At the hybrid DFT (HSE06) level, Al on Si's site in α-quartz SiO2 (P3221) (charge +1, spin 1, about C2 symmetry, nucleus: Si with 4 O at 1.60 to 1.63 Å, 3.87 Å from the atom with the most spin, mean of 2 alike) (remark: HSE06, which gave the structure, may spread the hole too far; the isotropic part lacks core polarization) shows a Fermi-contact hyperfine coupling a for silicon-29 of 2.08 MHz and a ²⁹Si dipolar hyperfine coupling T (A∥ = a<sub>iso</sub> + 2T) of -0.25 MHz.
According to harmonic transition-state theory on r2SCAN+rVV10//rev-vdW-DF2, *CH<sub>3</sub>CHCH<sub>2</sub> → *CH<sub>3</sub>CHCH + *H on NbSi<sub>2</sub>(10-12) (Si-terminated) (remark: the same calculation in rev-vdW-DF2 missed its lab check on barriers) has a log10 of the forward rate coefficient in s⁻¹ at 200 °C of 4.5, a log10 of the forward rate coefficient in s⁻¹ at 300 °C of 6.1, a log10 of the forward rate coefficient in s⁻¹ at 400 °C of 7.1, a base-10 logarithm of the per-site reverse rate constant in s⁻¹ at 300 °C and unit coverages of 2.6 and a log10 of the reactive uptake coefficient per gas-surface collision at T = 300 °C of -1.1.
According to ωB97M-V//r2SCAN+rVV10, the reaction Mg(CO)* + 2 Cl* → Mg vacancy + MgCl2(CO)(g) at a top Mg atom (originally bonded to 5 Cl) on (10-14) facet of MgCl<sub>2</sub> (1.56 nm² cell) (remark: not checked against measurements) has an etch product desorption energy of 3.39 eV.
According to ωB97M(2)//PBE0-D3(BJ), the gas-phase reaction ZrF4 + H2O → ZrF3(OH) + HF (remark: not checked against measurements; the saddle lies below the separated products; the barrier from the reactants' complex may be much higher) has a ΔH‡ (298 K), one step, relative to separated reactants of 7.7 kJ/mol.
According to r2SCAN molecular dynamics, one impact of a neutral 25 eV Ar atom on fluorinated monoclinic HfO2(-111), with 18.3 F per nm² (incident along the normal, aimed at a point 0.1 Å from the highest Hf atom, on a line that passes 0.54 Å from F 1.8 Å above the top and 0.10 Å from Hf at the top, slab at 0 K, depths below the host's highest atom, negative above it) (remark: one trajectory, not a mean) has a ΔPE at 1.2 fs of 0.00 eV, a ΔPE at 7.1 fs of 0.14 eV, a ΔPE at 13.1 fs of 1.90 eV, a ΔPE at 19.7 fs of 8.51 eV, a ΔPE at 21.4 fs of 9.07 eV and a ΔPE at 30.5 fs of 4.45 eV.
At the r2SCAN-D4//ωB97X-D3(BJ) level, the gas-phase EI fragmentation FeI(CO)<sub>2</sub> + e⁻ → [Fe(CO)<sub>2</sub>]⁺ + I + 2e⁻ (remark: not checked against measurements) shows a thermodynamic threshold energy at 0 K of 9.82 eV.
According to r2SCAN+rVV10, the reaction Si-N + HCl → Si-Cl + H-N of one molecule with one Si-N bond in amorphous SiOCN with 11% H (modelled as Si40O40N18C10H14) (at one 1.81 Å bond picked as typical, with the attacked Si bonded to 2 O and 2 N, and the leaving N to 3 Si at angles of 106° and 127° to the bond, with the molecule beside it, before it reacts) (remark: the glass is a bond-switching model) has a Bader atomic charge Q of the attacked silicon centre of 3.17 e, a Bader charge on the leaving N atom of -2.30 e, a QTAIM charge of the molecule's Cl atom of -0.41 e and a net Bader charge on the transferring H of 0.38 e.
According to r2SCAN+rVV10, the etch step (*N)2(*NH)SiCl + H2O(g) → (*N)2(*NH)Si(OH) + HCl(g) (H2O replacing Cl) on (0001) face of beta-Si<sub>3</sub>N<sub>4</sub> bearing 6.0 chlorine atoms and 6.0 NH groups per square nanometer (1.50 nm² cell) (remark: this method missed its lab check on barriers) has an E(TS) − E(adsorbed reactants) of 1.30 eV, an E<sub>TS</sub> (relative to separated reactants) of 1.13 eV, a backward activation energy E<sub>a</sub>,b (adsorbed products as reference) of 1.67 eV and an overall activation energy (maximum energy rise from any state to any later state, desorption included) of 1.30 eV.
At the scalar-relativistic LDA level, the La + Os system (two neutral atoms in free space) (lowest electronic state found, classical scattering by the repulsive part of the potential, by centre-of-mass energy) (remark: not checked against measurements) shows a transport cross section at 100 eV of 5.25 Å², a transport cross section at 300 eV of 3.66 Å², a transport cross section at 1000 eV of 2.20 Å² and a transport cross section at 3000 eV of 1.25 Å².
At the PBEsol + Boltzmann transport with a constant relaxation time level, orthorhombic copper germanium selenide (Imm2) (r2SCAN structure, axes a < c < b) (remark: the same calculation in r2SCAN missed its lab check on Hall coefficients for a constant mean free path; it has a gap, or nearly one, in some functional, so may be no metal; a component's sign depends on the scattering that is assumed; so anisotropic that a polycrystal's value can lie far from the mean) shows a 295 K ordinary Hall coeff. (low field, B along a, − for electrons, + for holes) of -65.8 ×10⁻¹⁰ m³/C, an ordinary low-field Hall coefficient R<sub>H</sub> for B ∥ b at 295 K (negative for electrons) of -31.1 ×10⁻¹⁰ m³/C, an ordinary Hall coefficient R<sub>0</sub> in the low-field limit (T = 295 K, H ∥ c, negative for electrons) of -103 ×10⁻¹⁰ m³/C and a direction-averaged initial slope dρ_H/dB of the ordinary Hall resistivity at 295 K (negative if electron-like) of -66.7 ×10⁻¹⁰ m³/C.
At the rev-vdW-DF2 level, the reaction Ru(cymene)(chd)* → Ru(cyclo[C(C(CH3)2)CHCHC(CH3)CHCH])(chd)* + H* on Ru(10-11) (chd: 1,3-cyclohexadiene, cymene: p-cymene) (remark: this method puts whole depositions too far uphill) shows an energy of reaction with all species adsorbed separately of -3.09 eV.
According to B2GP-PLYP-D3(BJ)//ωB97X-D3(BJ), the gas-phase EI fragmentation SiH<sub>2</sub>(OH) + e⁻ → [SiH(OH)]⁺ + H + 2e⁻ (remark: not checked against measurements) has a thermodynamic threshold energy at 0 K of 10.96 eV.